r2SCAN molecular dynamics run on F-modified Ge(100) (4.7 F atoms/nm² added to the clean p(2×2) buckled-dimer surface), recoil ejection of GeF from the surface, GeF with 3 Ge-Ge bonds to the surface given 6.046 eV of translational energy straight out along the normal, its Ge starting 1.64 Å under the highest atom, single run in a 1.28 nm² cell at 0 K finished: peak restoring force F_max on GeF = 3.34 eV/Å, distance risen by the GeF when the restoring force peaks = 0.97 Å, polar emission angle of GeF on clearing the surface = 32 °, lateral kinetic energy of GeF as it clears the surface = 0.21 eV, kinetic energy of GeF in its center-of-mass frame as it clears the surface = 0.05 eV, E_kin of the slab at the instant the ejected GeF clears the surface = 0.63 eV